Relaxed structures from a DFT study of these cases, among others:
- the reaction 1/2 Br2(g) → Br(surface) on initially bare Au(100), after adsorbing 0.7 Br per nm²
- the reaction Br(g) → Br(surface) on initially bare Au(100), after adsorbing 0.7 Br per nm²
- the reaction HBr(g) → Br(surface) + 1/2 H2(g) on initially bare Au(100), after adsorbing 0.7 Br per nm²
- the removal of one surface atom as Au(g) on initially bare Au(100), after adsorbing 0.7 Br per nm²
- the removal of one surface atom as AuBr(g) on initially bare Au(100), after adsorbing 0.7 Br per nm²
- the removal of one surface atom as Au(g) on bare Au(100)
- the reaction 1/2 Br2(g) → Br(surface) on initially bare Au(100), after adsorbing 3.0 Br per nm²
- the reaction Br(g) → Br(surface) on initially bare Au(100), after adsorbing 3.0 Br per nm²

They can include metastable forms and reference structures, such as a clean host or a free molecule. Learned potentials proposed many of the starting structures, and made any amorphous part.

The starting surface (Au80), relaxed in r2SCAN+rVV10 with the first 32 atoms held:
80
Lattice="11.5975 0 0 0 11.5975 0 0 0 28" pbc="T T F"
Au 1.45 1.45 2
Au 4.349 1.45 2
Au 7.248 1.45 2
Au 10.148 1.45 2
Au 1.45 4.349 2
Au 4.349 4.349 2
Au 7.248 4.349 2
Au 10.148 4.349 2
Au 1.45 7.248 2
Au 4.349 7.248 2
Au 7.248 7.248 2
Au 10.148 7.248 2
Au 1.45 10.148 2
Au 4.349 10.148 2
Au 7.248 10.148 2
Au 10.148 10.148 2
Au 0 0 4.05
Au 2.899 0 4.05
Au 5.799 0 4.05
Au 8.698 0 4.05
Au 0 2.899 4.05
Au 2.899 2.899 4.05
Au 5.799 2.899 4.05
Au 8.698 2.899 4.05
Au 0 5.799 4.05
Au 2.899 5.799 4.05
Au 5.799 5.799 4.05
Au 8.698 5.799 4.05
Au 0 8.698 4.05
Au 2.899 8.698 4.05
Au 5.799 8.698 4.05
Au 8.698 8.698 4.05
Au 1.448 1.448 6.101
Au 4.351 1.449 6.101
Au 7.249 1.447 6.102
Au 10.149 1.448 6.102
Au 1.451 4.349 6.101
Au 4.35 4.349 6.102
Au 7.25 4.349 6.101
Au 10.146 4.348 6.099
Au 1.449 7.248 6.102
Au 4.351 7.247 6.102
Au 7.247 7.249 6.102
Au 10.149 7.249 6.101
Au 1.451 10.146 6.102
Au 4.349 10.147 6.102
Au 7.248 10.147 6.103
Au 10.148 10.148 6.103
Au -0.001 -0.001 8.157
Au 2.898 0 8.151
Au 5.799 -0.001 8.156
Au 8.699 0.001 8.157
Au 0 2.901 8.151
Au 2.9 2.898 8.151
Au 5.799 2.898 8.152
Au 8.698 2.899 8.153
Au 0 5.798 8.154
Au 2.901 5.797 8.154
Au 5.799 5.797 8.155
Au 8.698 5.797 8.153
Au 0.001 8.697 8.156
Au 2.899 8.697 8.154
Au 5.798 8.697 8.158
Au 8.699 8.696 8.153
Au 1.451 1.45 10.18
Au 4.349 1.449 10.18
Au 7.248 1.452 10.181
Au 10.15 1.452 10.18
Au 1.45 4.346 10.18
Au 4.35 4.344 10.181
Au 7.248 4.346 10.182
Au 10.149 4.348 10.182
Au 1.452 7.246 10.18
Au 4.348 7.244 10.181
Au 7.249 7.244 10.181
Au 10.148 7.245 10.181
Au 1.45 10.148 10.18
Au 4.348 10.149 10.18
Au 7.247 10.148 10.179
Au 10.148 10.146 10.181

The surface at one coverage (Au80Br), relaxed in r2SCAN+rVV10 with the first 32 atoms held:
81
Lattice="11.5975 0 0 0 11.5975 0 0 0 28" pbc="T T F"
Au 1.45 1.45 2
Au 4.349 1.45 2
Au 7.248 1.45 2
Au 10.148 1.45 2
Au 1.45 4.349 2
Au 4.349 4.349 2
Au 7.248 4.349 2
Au 10.148 4.349 2
Au 1.45 7.248 2
Au 4.349 7.248 2
Au 7.248 7.248 2
Au 10.148 7.248 2
Au 1.45 10.148 2
Au 4.349 10.148 2
Au 7.248 10.148 2
Au 10.148 10.148 2
Au 0 0 4.05
Au 2.899 0 4.05
Au 5.799 0 4.05
Au 8.698 0 4.05
Au 0 2.899 4.05
Au 2.899 2.899 4.05
Au 5.799 2.899 4.05
Au 8.698 2.899 4.05
Au 0 5.799 4.05
Au 2.899 5.799 4.05
Au 5.799 5.799 4.05
Au 8.698 5.799 4.05
Au 0 8.698 4.05
Au 2.899 8.698 4.05
Au 5.799 8.698 4.05
Au 8.698 8.698 4.05
Au 1.462 1.439 6.101
Au 4.356 1.436 6.104
Au 7.243 1.436 6.105
Au 10.137 1.439 6.101
Au 1.45 4.348 6.088
Au 4.353 4.348 6.1
Au 7.246 4.348 6.1
Au 10.149 4.348 6.089
Au 1.461 7.256 6.101
Au 4.356 7.26 6.104
Au 7.243 7.26 6.105
Au 10.137 7.256 6.101
Au 1.458 10.146 6.097
Au 4.364 10.147 6.112
Au 7.236 10.147 6.112
Au 10.141 10.146 6.097
Au 0.002 0.01 8.121
Au 0.002 2.901 8.138
Au 2.891 2.898 8.135
Au 5.8 2.889 8.138
Au 8.71 2.898 8.136
Au 0.001 5.791 8.137
Au 2.891 5.796 8.136
Au 5.8 5.807 8.138
Au 8.71 5.796 8.136
Au 0.002 8.683 8.121
Au 2.923 8.708 8.172
Au 5.8 8.731 8.228
Au 8.678 8.708 8.172
Au 2.922 11.583 8.172
Au 5.8 11.564 8.227
Au 8.678 11.583 8.172
Au 1.442 1.455 10.169
Au 4.337 1.506 10.168
Au 7.264 1.506 10.168
Au 10.159 1.455 10.169
Au 1.45 4.346 10.176
Au 4.349 4.348 10.172
Au 7.252 4.348 10.172
Au 10.152 4.346 10.176
Au 1.442 7.238 10.168
Au 4.337 7.19 10.167
Au 7.264 7.19 10.167
Au 10.159 7.238 10.168
Au 1.378 10.145 10.174
Au 10.223 10.145 10.174
Au 4.152 10.152 10.276
Au 7.449 10.151 10.276
Br 5.8 10.131 12.285

The surface at one coverage (Au80Br4), relaxed in r2SCAN+rVV10 with the first 32 atoms held:
84
Lattice="11.5975 0 0 0 11.5975 0 0 0 28" pbc="T T F"
Au 1.45 1.45 2
Au 4.349 1.45 2
Au 7.248 1.45 2
Au 10.148 1.45 2
Au 1.45 4.349 2
Au 4.349 4.349 2
Au 7.248 4.349 2
Au 10.148 4.349 2
Au 1.45 7.248 2
Au 4.349 7.248 2
Au 7.248 7.248 2
Au 10.148 7.248 2
Au 1.45 10.148 2
Au 4.349 10.148 2
Au 7.248 10.148 2
Au 10.148 10.148 2
Au 0 0 4.05
Au 2.899 0 4.05
Au 5.799 0 4.05
Au 8.698 0 4.05
Au 0 2.899 4.05
Au 2.899 2.899 4.05
Au 5.799 2.899 4.05
Au 8.698 2.899 4.05
Au 0 5.799 4.05
Au 2.899 5.799 4.05
Au 5.799 5.799 4.05
Au 8.698 5.799 4.05
Au 0 8.698 4.05
Au 2.899 8.698 4.05
Au 5.799 8.698 4.05
Au 8.698 8.698 4.05
Au 1.462 1.448 6.093
Au 4.332 1.453 6.092
Au 7.251 1.45 6.094
Au 10.142 1.451 6.095
Au 4.362 4.347 6.093
Au 10.152 4.35 6.094
Au 1.445 4.35 6.095
Au 7.232 4.353 6.092
Au 1.454 7.249 6.094
Au 4.344 7.249 6.095
Au 7.262 7.247 6.093
Au 10.131 7.253 6.092
Au 4.352 10.148 6.094
Au 7.243 10.149 6.096
Au 10.161 10.146 6.093
Au 1.433 10.152 6.092
Au 5.764 0.037 8.099
Au 0.03 2.866 8.101
Au 8.663 2.937 8.099
Au 2.93 5.765 8.101
Au 11.563 5.837 8.099
Au 2.865 8.736 8.099
Au 5.829 8.664 8.101
Au 8.728 11.564 8.102
Au 2.864 0.028 8.199
Au 2.929 2.875 8.2
Au 5.763 2.927 8.199
Au 5.829 5.774 8.201
Au 8.663 5.827 8.199
Au 8.728 8.674 8.201
Au 11.562 8.727 8.199
Au 0.029 11.573 8.201
Au 7.318 1.399 10.137
Au 10.072 1.51 10.138
Au 10.218 4.3 10.136
Au 1.374 4.409 10.138
Au 1.52 7.199 10.136
Au 4.274 7.306 10.137
Au 4.418 10.095 10.137
Au 7.173 10.207 10.138
Au 4.53 1.367 10.231
Au 1.261 1.543 10.234
Au 7.43 4.268 10.231
Au 4.161 4.438 10.233
Au 10.329 7.17 10.231
Au 7.06 7.34 10.234
Au 1.631 10.068 10.231
Au 9.959 10.242 10.234
Br 2.896 1.446 12.238
Br 5.795 4.346 12.238
Br 8.695 7.244 12.238
Br 11.594 10.144 12.238

The surface at one coverage (Au80Br8), relaxed in r2SCAN+rVV10 with the first 32 atoms held:
88
Lattice="11.5975 0 0 0 11.5975 0 0 0 28" pbc="T T F"
Au 1.45 1.45 2
Au 4.349 1.45 2
Au 7.248 1.45 2
Au 10.148 1.45 2
Au 1.45 4.349 2
Au 4.349 4.349 2
Au 7.248 4.349 2
Au 10.148 4.349 2
Au 1.45 7.248 2
Au 4.349 7.248 2
Au 7.248 7.248 2
Au 10.148 7.248 2
Au 1.45 10.148 2
Au 4.349 10.148 2
Au 7.248 10.148 2
Au 10.148 10.148 2
Au 0 0 4.05
Au 2.899 0 4.05
Au 5.799 0 4.05
Au 8.698 0 4.05
Au 0 2.899 4.05
Au 2.899 2.899 4.05
Au 5.799 2.899 4.05
Au 8.698 2.899 4.05
Au 0 5.799 4.05
Au 2.899 5.799 4.05
Au 5.799 5.799 4.05
Au 8.698 5.799 4.05
Au 0 8.698 4.05
Au 2.899 8.698 4.05
Au 5.799 8.698 4.05
Au 8.698 8.698 4.05
Au 1.463 1.449 6.1
Au 4.335 1.449 6.1
Au 7.262 1.448 6.1
Au 10.134 1.449 6.1
Au 1.436 4.348 6.1
Au 4.363 4.348 6.1
Au 7.235 4.348 6.1
Au 10.162 4.348 6.1
Au 1.463 7.247 6.1
Au 4.335 7.247 6.1
Au 7.262 7.247 6.1
Au 10.134 7.247 6.1
Au 1.436 10.147 6.1
Au 4.363 10.146 6.1
Au 7.235 10.147 6.1
Au 10.162 10.147 6.1
Au 0 0.011 8.149
Au 5.799 0.011 8.149
Au 2.9 2.91 8.149
Au 8.698 2.91 8.149
Au 0 5.81 8.149
Au 5.799 5.81 8.149
Au 2.9 8.709 8.149
Au 8.698 8.709 8.149
Au 0 2.885 8.151
Au 5.799 2.885 8.151
Au 2.9 5.784 8.151
Au 8.698 5.784 8.151
Au 0 8.684 8.151
Au 5.799 8.684 8.151
Au 2.9 11.583 8.151
Au 8.698 11.583 8.151
Au 1.377 1.448 10.189
Au 4.422 1.447 10.188
Au 7.176 1.448 10.189
Au 10.221 1.448 10.188
Au 1.523 4.347 10.188
Au 4.277 4.347 10.188
Au 7.321 4.347 10.188
Au 10.075 4.347 10.189
Au 1.377 7.247 10.189
Au 4.422 7.246 10.188
Au 7.176 7.247 10.189
Au 10.221 7.246 10.188
Au 1.523 10.146 10.188
Au 4.277 10.146 10.189
Au 7.321 10.146 10.188
Au 10.075 10.146 10.188
Br 2.9 1.436 12.28
Br 8.699 1.435 12.28
Br 0 4.337 12.279
Br 5.799 4.336 12.279
Br 2.9 7.234 12.28
Br 8.699 7.234 12.28
Br 0.001 10.135 12.279
Br 5.799 10.136 12.279

A gas (AuBr3), relaxed in r2SCAN+rVV10:
4
AuBr3
Au -0.438 0.002 0
Br 1.922 -0.002 -0.003
Br -0.757 2.357 -0.01
Br -0.726 -2.358 0.012

The surface at one coverage (Au80Br12), relaxed in r2SCAN+rVV10 with the first 32 atoms held:
92
Lattice="11.5975 0 0 0 11.5975 0 0 0 28" pbc="T T F"
Au 1.45 1.45 2
Au 4.349 1.45 2
Au 7.248 1.45 2
Au 10.148 1.45 2
Au 1.45 4.349 2
Au 4.349 4.349 2
Au 7.248 4.349 2
Au 10.148 4.349 2
Au 1.45 7.248 2
Au 4.349 7.248 2
Au 7.248 7.248 2
Au 10.148 7.248 2
Au 1.45 10.148 2
Au 4.349 10.148 2
Au 7.248 10.148 2
Au 10.148 10.148 2
Au 0 0 4.05
Au 2.899 0 4.05
Au 5.799 0 4.05
Au 8.698 0 4.05
Au 0 2.899 4.05
Au 2.899 2.899 4.05
Au 5.799 2.899 4.05
Au 8.698 2.899 4.05
Au 0 5.799 4.05
Au 2.899 5.799 4.05
Au 5.799 5.799 4.05
Au 8.698 5.799 4.05
Au 0 8.698 4.05
Au 2.899 8.698 4.05
Au 5.799 8.698 4.05
Au 8.698 8.698 4.05
Au 1.442 1.442 6.107
Au 7.237 1.45 6.127
Au 10.138 1.449 6.093
Au 4.336 1.461 6.081
Au 1.443 4.326 6.101
Au 7.26 4.341 6.108
Au 10.152 4.339 6.096
Au 4.339 4.367 6.09
Au 1.457 7.245 6.097
Au 4.355 7.242 6.093
Au 10.166 7.238 6.092
Au 7.254 7.261 6.09
Au 1.459 10.149 6.096
Au 10.143 10.146 6.095
Au 4.349 10.154 6.095
Au 7.245 10.155 6.124
Au 5.725 0.004 8.128
Au 5.78 2.903 8.133
Au 0.001 5.769 8.147
Au 2.905 5.792 8.132
Au 5.817 5.823 8.139
Au 8.723 5.79 8.138
Au 0.013 8.684 8.126
Au 2.941 8.703 8.136
Au 8.722 11.58 8.143
Au 2.861 0.011 8.184
Au 11.585 2.843 8.183
Au 2.879 2.878 8.158
Au 8.688 2.862 8.183
Au 5.828 8.745 8.173
Au 8.695 8.714 8.156
Au 0.003 11.584 8.167
Au 7.108 4.301 10.108
Au 7.255 7.269 10.117
Au 10.166 1.421 10.195
Au 4.287 1.455 10.177
Au 4.317 4.274 10.172
Au 10.224 4.322 10.182
Au 1.48 4.429 10.162
Au 1.635 7.227 10.172
Au 10.107 7.218 10.172
Au 4.447 7.398 10.199
Au 1.427 10.005 10.153
Au 10.173 10.066 10.16
Au 4.313 10.195 10.204
Au 1.43 1.433 10.294
Br 7.157 0.353 10.394
Br 8.567 4.172 12.169
Br 0.136 7.204 12.247
Br 4.437 5.844 12.257
Br 1.564 11.189 12.348
Br 1.088 3.29 12.38
Br 8.051 7.849 12.509
Au 8.917 10.135 12.552
Br 9.799 0.802 12.719
Br 4.594 1.964 12.71
Br 5.021 9.943 12.706
Au 6.033 0.329 13.859
Br 6.933 2.197 15.113
Br 7.478 10.395 15.095

The surface at one coverage (Au80Br12), relaxed in r2SCAN+rVV10 with the first 32 atoms held:
92
Lattice="11.5975 0 0 0 11.5975 0 0 0 28" pbc="T T F"
Au 1.45 1.45 2
Au 4.349 1.45 2
Au 7.248 1.45 2
Au 10.148 1.45 2
Au 1.45 4.349 2
Au 4.349 4.349 2
Au 7.248 4.349 2
Au 10.148 4.349 2
Au 1.45 7.248 2
Au 4.349 7.248 2
Au 7.248 7.248 2
Au 10.148 7.248 2
Au 1.45 10.148 2
Au 4.349 10.148 2
Au 7.248 10.148 2
Au 10.148 10.148 2
Au 0 0 4.05
Au 2.899 0 4.05
Au 5.799 0 4.05
Au 8.698 0 4.05
Au 0 2.899 4.05
Au 2.899 2.899 4.05
Au 5.799 2.899 4.05
Au 8.698 2.899 4.05
Au 0 5.799 4.05
Au 2.899 5.799 4.05
Au 5.799 5.799 4.05
Au 8.698 5.799 4.05
Au 0 8.698 4.05
Au 2.899 8.698 4.05
Au 5.799 8.698 4.05
Au 8.698 8.698 4.05
Au 1.473 1.442 6.115
Au 7.253 1.439 6.102
Au 10.142 1.432 6.103
Au 4.352 1.456 6.102
Au 7.22 4.341 6.1
Au 1.436 4.356 6.107
Au 4.347 4.365 6.086
Au 10.129 4.354 6.079
Au 7.242 7.242 6.1
Au 10.139 7.249 6.098
Au 1.455 7.262 6.093
Au 4.339 7.263 6.113
Au 7.263 10.149 6.113
Au 10.154 10.133 6.085
Au 1.463 10.162 6.105
Au 4.387 10.151 6.093
Au 0.003 2.879 8.097
Au 8.666 2.869 8.136
Au 2.891 5.799 8.147
Au 8.641 5.778 8.12
Au 11.566 5.795 8.138
Au 2.925 8.735 8.134
Au 11.588 8.707 8.139
Au 2.942 0.048 8.179
Au 5.822 -0.001 8.157
Au 2.897 2.915 8.155
Au 5.756 2.9 8.151
Au 5.745 5.789 8.193
Au 5.837 8.686 8.162
Au 8.729 8.685 8.181
Au 0.052 11.594 8.152
Au 8.743 11.56 8.169
Au 10.329 1.432 10.096
Au 9.961 4.248 10.134
Au 1.451 4.33 10.145
Au 1.351 7.167 10.137
Au 1.58 10.108 10.112
Au 7.146 1.358 10.194
Au 4.339 1.493 10.246
Au 7.127 4.169 10.187
Au 10.142 7.123 10.152
Au 4.413 7.258 10.189
Au 7.219 7.257 10.204
Au 7.413 10.134 10.203
Au 4.33 10.219 10.194
Au 4.299 4.388 10.313
Au 10.228 10.207 10.286
Br 1.721 1.828 10.998
Br 8.828 1.515 12.193
Br 11.31 4.889 12.185
Br 2.806 7.761 12.186
Br 9.35 8.403 12.221
Br 5.865 9.829 12.236
Br 7.06 5.605 12.278
Br 0.394 10.676 12.276
Br 5.362 1.737 12.76
Br 3.444 4.575 12.895
Au 3.227 2.298 13.856
Br 3.062 0.051 14.741
Br 1.178 2.921 14.978

The surface at one coverage (Au80Br16), relaxed in r2SCAN+rVV10 with the first 32 atoms held:
96
Lattice="11.5975 0 0 0 11.5975 0 0 0 28" pbc="T T F"
Au 1.45 1.45 2
Au 4.349 1.45 2
Au 7.248 1.45 2
Au 10.148 1.45 2
Au 1.45 4.349 2
Au 4.349 4.349 2
Au 7.248 4.349 2
Au 10.148 4.349 2
Au 1.45 7.248 2
Au 4.349 7.248 2
Au 7.248 7.248 2
Au 10.148 7.248 2
Au 1.45 10.148 2
Au 4.349 10.148 2
Au 7.248 10.148 2
Au 10.148 10.148 2
Au 0 0 4.05
Au 2.899 0 4.05
Au 5.799 0 4.05
Au 8.698 0 4.05
Au 0 2.899 4.05
Au 2.899 2.899 4.05
Au 5.799 2.899 4.05
Au 8.698 2.899 4.05
Au 0 5.799 4.05
Au 2.899 5.799 4.05
Au 5.799 5.799 4.05
Au 8.698 5.799 4.05
Au 0 8.698 4.05
Au 2.899 8.698 4.05
Au 5.799 8.698 4.05
Au 8.698 8.698 4.05
Au 4.336 1.423 6.09
Au 7.258 1.443 6.086
Au 10.17 1.431 6.088
Au 1.454 1.453 6.091
Au 1.454 4.331 6.096
Au 4.343 4.347 6.08
Au 7.256 4.346 6.081
Au 10.172 4.36 6.091
Au 1.458 7.271 6.091
Au 4.341 7.265 6.113
Au 7.236 7.257 6.112
Au 10.155 7.264 6.107
Au 4.332 10.143 6.124
Au 7.245 10.146 6.096
Au 1.434 10.161 6.109
Au 10.158 10.134 6.151
Au 0.03 2.862 8.141
Au 2.925 2.881 8.147
Au 5.805 2.876 8.096
Au 8.739 2.891 8.102
Au 0.009 5.843 8.114
Au 2.935 5.843 8.124
Au 5.792 5.788 8.125
Au 8.741 5.809 8.112
Au 5.83 8.662 8.141
Au 5.812 11.548 8.146
Au 8.685 11.584 8.148
Au 2.875 8.726 8.164
Au 8.749 8.77 8.159
Au 2.886 11.584 8.174
Au 11.564 11.571 8.204
Au 11.541 8.688 8.255
Au 4.369 1.433 10.122
Au 7.237 1.416 10.085
Au 7.397 4.309 10.06
Au 10.223 4.305 10.115
Au 4.294 4.372 10.096
Au 1.48 4.453 10.102
Au 1.448 7.262 10.105
Au 1.481 1.351 10.216
Au 10.186 1.487 10.207
Br 7.701 7.474 10.2
Au 1.4 10.134 10.187
Br 4.702 9.489 10.354
Br 9.384 10.605 11.033
Au 10.747 8.468 11.249
Br 10.526 6.011 12.004
Br 5.879 4.754 12.072
Br 1.532 3.028 12.249
Br 2.762 6.537 12.257
Br 4.774 0.853 12.586
Au 7.118 1.569 12.734
Br 9.448 2.339 12.714
Au 1.791 8.786 12.659
Br 1.22 11.191 12.699
Br 7.525 9.316 13.554
Au 9.849 8.701 14.047
Br 4.247 9.159 14.49
Au 6.117 7.572 14.6
Br 8.041 6.089 14.827
Br 0.405 8.218 14.997
Au 5.79 3.777 15.428
Br 6.918 1.667 15.453
Br 4.584 5.869 15.553

The surface at one coverage (Au80Br24), relaxed in r2SCAN+rVV10 with the first 32 atoms held:
104
Lattice="11.5975 0 0 0 11.5975 0 0 0 28" pbc="T T F"
Au 1.45 1.45 2
Au 4.349 1.45 2
Au 7.248 1.45 2
Au 10.148 1.45 2
Au 1.45 4.349 2
Au 4.349 4.349 2
Au 7.248 4.349 2
Au 10.148 4.349 2
Au 1.45 7.248 2
Au 4.349 7.248 2
Au 7.248 7.248 2
Au 10.148 7.248 2
Au 1.45 10.148 2
Au 4.349 10.148 2
Au 7.248 10.148 2
Au 10.148 10.148 2
Au 0 0 4.05
Au 2.899 0 4.05
Au 5.799 0 4.05
Au 8.698 0 4.05
Au 0 2.899 4.05
Au 2.899 2.899 4.05
Au 5.799 2.899 4.05
Au 8.698 2.899 4.05
Au 0 5.799 4.05
Au 2.899 5.799 4.05
Au 5.799 5.799 4.05
Au 8.698 5.799 4.05
Au 0 8.698 4.05
Au 2.899 8.698 4.05
Au 5.799 8.698 4.05
Au 8.698 8.698 4.05
Au 1.43 1.447 6.115
Au 4.347 1.442 6.115
Au 7.269 1.438 6.114
Au 10.152 1.452 6.131
Au 1.442 4.369 6.068
Au 4.346 4.351 6.075
Au 7.256 4.36 6.071
Au 10.144 4.359 6.077
Au 4.349 7.243 6.124
Au 7.257 7.242 6.129
Au 10.152 7.24 6.134
Au 1.439 7.252 6.129
Au 1.441 10.146 6.069
Au 4.347 10.149 6.072
Au 7.256 10.136 6.066
Au 10.153 10.155 6.073
Au 2.864 0.039 8.132
Au 5.818 0.02 8.119
Au 0.002 2.902 8.13
Au 2.859 2.875 8.097
Au 5.833 2.862 8.09
Au 8.695 2.869 8.149
Au 5.794 8.649 8.14
Au 2.901 8.672 8.123
Au 8.732 8.678 8.132
Au 8.717 0.032 8.163
Au 11.591 0.045 8.188
Au 2.877 5.846 8.166
Au 5.796 5.825 8.154
Au 8.698 5.832 8.183
Au 11.596 5.843 8.191
Au 11.575 8.683 8.156
Au 4.313 4.248 9.97
Au 1.429 10.09 10.045
Au 7.24 10.062 10.021
Au 4.331 10.227 9.999
Au 7.239 4.35 10.069
Au 10.108 4.323 10.072
Au 1.408 4.373 10.093
Au 10.137 10.192 10.124
Br 4.457 1.756 10.979
Br 7.727 7.438 11.021
Br 10.365 1.738 11.056
Br 1.441 7.633 11.198
Br 4.574 6.004 11.799
Br 7.317 0.168 11.916
Br 1.524 0.039 12.116
Br 10.363 5.58 12.414
Br 4.505 9.577 12.413
Br 1.635 3.807 12.486
Br 7.282 3.665 12.558
Br 10.19 9.706 12.697
Au 8.487 6.935 13.339
Au 4.064 1.905 13.392
Au 10.197 2.194 13.435
Au 1.248 7.507 13.624
Au 5.499 4.897 13.823
Au 2.694 10.41 13.931
Au 8.497 11.069 13.978
Br 6.704 8.223 14.407
Br 3.767 6.009 15.053
Br 6.818 0.753 15.172
Br 0.798 10.865 15.376
Br 9.833 2.884 15.731
Br 9.168 6.539 15.675
Br 3.744 1.753 15.768
Au 11.191 4.956 15.794
Br 3.936 9.527 15.824
Br 6.417 4.191 15.944
Br 1.517 3.45 16.046
Br 0.928 7.059 16.018
Br 9.44 10.507 16.148
